- Ti₆Rh₇Al₁₆ (Fm3̄m), neutral missing aluminum atom (V_Al): r2SCAN vacancy-induced Δμ_tot 0.83 μB
- VSiO3 (C2/c): r²SCAN+U largest local moment 2.25 μB, saturation magnetization 0.00 T, magnetic energy difference ΔE = E_other − E_FM (lowest-energy other order) -146 meV per magnetic atom
- Mg₂HgSe₃ (Cc): HSEsol computed E_gap 2.13 eV
- Ag2CuSbS4 (I-42m), (111) surface: r2SCAN specific surface energy 0.34 J m-2
- TiNiIr₂(111) surface (P4/mmm): r2SCAN F adsorption energy (r2SCAN) -1.276 eV
- ordered HgTe₀.₈Se₀.₂ (I4̄): r²SCAN+rVV10 shear modulus G 13 GPa, E-modulus 36 GPa
- LaZn₃Ga (I4mm): r2SCAN net spin moment 0.00 Bohr magnetons per atom
- AgMg2GaS4 (I-42m): r²SCAN+rVV10 mass density 3.36 g cm⁻³, ΔE vs. competing phases 27 meV per atom, cohesive energy of the solid 3.90 eV atom⁻¹
- Y₃Si₆N₁₁ (P4bm), interstitial chlorine (Clᵢ): r²SCAN, against HSE06's band edges donor ionization energy 3.53 eV, defect acceptor level above the valence band edge 0.96 eV, depth ΔE of the deepest defect level from the closer of E_c and E_v 0.96 eV
- Mn4Fe3Al (C2/m): r2SCAN shear modulus G 67 GPa, E-modulus 165 GPa
- LaAl2Ge2 (P-3m1): r2SCAN net spin moment 0.00 Bohr magnetons per atom
- PdV₄₇N₂₄ (Cm): r2SCAN enthalpy of formation -1.05 eV atom⁻¹
- HgInAsSe (R3m): r²SCAN+rVV10 mass density 6.83 g cm⁻³, ΔE vs. competing phases 24 meV per atom, cohesive energy of the solid 2.61 eV atom⁻¹, electronic DOS g(E_F) 0.00 per eV per atom
- kesterite Cu₂CdGeSe₄ (I4̄): r2SCAN enthalpy of formation -0.40 eV atom⁻¹
- MgHfO₃(011̄5) surface (R3c): r2SCAN specific surface energy 1.90 J m-2
- Na₇Al₂Sb₅ (P2₁/m): r²SCAN+rVV10 computed E_gap 0.52 eV